Computed values

[DFT-PBEsol] (1 0 1)-oriented YSc₂Pd₃ surface [P4/mmm, no. 123], 9.4 Å thick layer: work function Φ = 3.48 eV
[r²SCAN+D3(BJ)-ATM] (112̄0)-oriented ordered V₂In₀.₅Al₀.₅C surface [P6̄m2, no. 187], 5.9 Å thick layer: work function Φ = 4.00 eV